harmonic transition-state theory on RPBE//rev-vdW-DF2 run on fragmentation of surface-bound Si3H8 into SiH3SiH2 and SiH3 adsorbates on Si-terminated NbSi2(10-12) after preadsorption of 6.5 × 10¹⁴ Br atoms/cm², 1.53 nm² cell (remark: the surface itself rearranges; the layer rearranges into a higher form than its reference, and a lower one may exist; an adsorbed state may be short-lived; only an estimate, as no saddle converged) finished: log10 of the reverse reaction rate per site in s⁻¹ at unit coverages and 300 °C = -12.8
harmonic transition-state theory on optB88-vdW//rev-vdW-DF2 run on H2O* + F* → HF* + OH* reaction on the θ phase of CuAl2, (101) surface, Al/Cu-terminated (remark: the same calculation in rev-vdW-DF2 missed its lab check on barriers) finished: log10 of the reverse reaction rate per site in s⁻¹ at unit coverages and 300 °C = 12.8